SiO$_2$(0001) (α-quartz, bare, siloxane termination), reaction SiH2(NEt2)2 → SiH2(NEt2)* + NEt2* (dissociative adsorption), in-plane supercell area of 1.44 nm² / r2SCAN+rVV10 / change in zero-point energy upon adsorption, before any reaction: 0.00 eV